Computed values

Formula & Symmetry & System & Theory & Remark & Largest spin moment on one atom [μB] & experiment \\
\hline
rhodochrosite (manganous carbonate) & R$\bar{3}$c, rhombohedral & sheared by +4.5% between the [0001] and [11$\bar{2}$0] axes & LDA & not the ground state & 4.821 & unstrained MnCO3 (calcite, R-3c): ordered moment = 5 μB (for Mn) \\
Cr4S3OBr4 & - & sheet & HSE03 & - & 3.102 & - \\
orthorhombic WCrO$_4$ & Cmmm, orthorhombic & - & RPBE & - & 2.633 & - \\
thiospinel magnesium thiochromite & - & in the CdCr$_2$S$_4$ lattice & GGA-PBEsol & - & 2.904 & - \\